Computed values

A neutral Ta vacancy (site 2 of 2) in LuScTa2O8 [C2] (24-atom cell) was studied in DFT (PBE), where its net spin magnetisation per cell equals 5 μB and its maximum site-projected spin moment equals 0.982 μB.
A neutral Cd vacancy (V_Cd) in CdZnO2 [P-4m2] (-2.4% biaxial epitaxial strain on (001) (ordered-phase indexing), 32-atom simulation cell) was studied in DFT (PBE) (remark: doubtful: the moment doesn't fit the electron count, so bands are partly filled on this k-mesh), where its net spin magnetisation per cell equals 1.736 μB and its maximum site-projected spin moment equals 0.273 μB.
Substitutional Si on the Ga site (Si_Ga) (site 4 of 6) in Ga6PAs5 [P3m1] (on 1 of 18 sublattice sites) was studied in DFT (PBEsol) (remark: doubtful: the moment doesn't fit the electron count, so bands are partly filled on this k-mesh), where its net spin magnetisation per cell equals 0.557 μB and its maximum site-projected spin moment equals 0.039 μB.
Substitutional Er on the Hf site (Er_Hf) in TiHfO4 [F-43m] (on 1 of 4 sublattice sites) was studied in r2SCAN+D3(BJ)-ATM (remark: doubtful), where its net spin magnetisation per cell equals 2.292 μB and its maximum site-projected spin moment equals 3.042 μB.